First-principles data

[r²SCAN] PdPtAg(0001) surface (space group P-3m1), slab: large: oxygen adsorption energy calculated with the r²SCAN functional = 2.29 eV, *OOH adsorption energy ΔE from r2SCAN = 4.01 eV, ΔE(O*) − ΔE(OOH*) computed with r2SCAN = -1.72 eV
[r²SCAN] Co3Rh2Pd4(001) surface (space group Cm), slab: large: oxygen adsorption energy calculated with the r²SCAN functional = 1.55 eV
[r²SCAN] KNaLa2Ag(BO3)3(010) surface (space group Ima2): oxygen adsorption energy calculated with the r²SCAN functional = 2.92 eV
[r²SCAN] Sc2GeSe(100) surface (space group I4_1/amd), slab: large: oxygen adsorption energy calculated with the r²SCAN functional = -0.85 eV
[r²SCAN] K2InCr2HfSe8(001) surface (space group C2/m), slab: large: oxygen adsorption energy calculated with the r²SCAN functional = 1.54 eV, *H2O adsorption energy ΔE from r2SCAN = -0.73 eV, ΔE(O*) − ΔE(H2O*) computed with r2SCAN = 2.27 eV
[r²SCAN] Fe7CoN2(100) surface (space group Fm-3m): oxygen adsorption energy calculated with the r²SCAN functional = -1.36 eV, nitrogen adsorption energy calculated with the r²SCAN functional = -1.14 eV, E_ads(N) − E_ads(O) (r2SCAN) = 0.22 eV
[r²SCAN] NiZn3(112) surface (space group I4/mmm), slab: large: oxygen adsorption energy calculated with the r²SCAN functional = 0.20 eV
[r²SCAN] Sc3Mg2Mo6In4C6(0001) surface (space group P-3c1), slab: large: oxygen adsorption energy calculated with the r²SCAN functional = -0.26 eV
[r²SCAN] Co6GeSi(11-20) surface (space group R-3m): oxygen adsorption energy calculated with the r²SCAN functional = -0.24 eV
[r²SCAN] Co15Ge2Si3(1110) surface (space group I4/mmm): oxygen adsorption energy calculated with the r²SCAN functional = -0.12 eV
[r²SCAN] Sc2Pt2SnSb (space group P-4m2), slab: large (remark: −1.83 eV on another face): oxygen adsorption energy calculated with the r²SCAN functional = -1.52 eV
[r²SCAN] Ni7B3 (space group P63mc), slab: large (remark: −1.16 eV on another face): oxygen adsorption energy calculated with the r²SCAN functional = -0.85 eV
[r²SCAN] TiPd5Au4(010) surface (space group Cmmm), slab: large: oxygen adsorption energy calculated with the r²SCAN functional = 2.90 eV, *OOH adsorption energy ΔE from r2SCAN = 4.50 eV, ΔE(O*) − ΔE(OOH*) computed with r2SCAN = -1.60 eV
[r²SCAN] Fe7Al(001) surface (space group I4/mmm): oxygen adsorption energy calculated with the r²SCAN functional = -1.19 eV
[r²SCAN] Pd2Cu10AgAu11(001) surface (space group P4/mmm), slab: large: oxygen adsorption energy calculated with the r²SCAN functional = 2.54 eV, *OOH adsorption energy ΔE from r2SCAN = 4.13 eV, ΔE(O*) − ΔE(OOH*) computed with r2SCAN = -1.59 eV
[r²SCAN] MnCoPtGe(110) surface (space group F-43m), slab: large: oxygen adsorption energy calculated with the r²SCAN functional = -0.11 eV